Calculated properties

## RP-structured Sr₄Ti₃O₁₀, (001) film at -1% biaxial strain, space group Cmce, the ideal Ruddlesden-Popper cell's axes a ≤ b, single domain at 0 K and fixed strain
DFT (LDA) results
remark: the same calculation in r2SCAN+rVV10 missed its lab check
large-signal εr (E ⊥ film plane, ±1 MV/cm): 39.9
through-thickness polarization induced by a 1 MV/cm field: 3.45 μC cm⁻²
out-of-plane energy storage density at 1 MV/cm: 1.72 J/cm³

## the gas-phase reaction ScH3 → ScH2 + H
ωB97M(2)//PBE0-D3(BJ) results
remark: not checked against measurements
enthalpy of bond dissociation at 298 K: 291.4 kJ mol⁻¹